Calculated properties

r2SCAN predicts that the (101) surface of GdPdZn in Pnma has an E$_{vac}$ − E$_F$ of 3.2 eV.
r2SCAN gives the TaFeB$_3$ (111) surface in Cmcm an E$_{vac}$ − E$_F$ of 4.5 eV.
r2SCAN predicts that the Ti$_3$Pd$_5$ (110) surface in P4/mmm has an E$_{vac}$ − E$_F$ of 4.3 eV.
r2SCAN predicts that the Pb$_8$Te (321) surface in I4/mmm has an E$_{vac}$ − E$_F$ of 4.0 eV.
r2SCAN predicts that the HfV$_2$Ga$_4$ (112) surface in I4/mmm has an E$_{vac}$ − E$_F$ of 4.5 eV.
r2SCAN predicts that the LiFe$_6$Ge$_6$ (10$\bar{1}$1) surface in P6/mmm has an E$_{vac}$ − E$_F$ of 4.2 eV.
r2SCAN predicts that the (011) surface of Ta6Mo5Fe in Immm has an E$_{vac}$ − E$_F$ of 3.9 eV.
r2SCAN gives the (210) surface of V6GeP in Pm-3 an E$_{vac}$ − E$_F$ of 4.2 eV.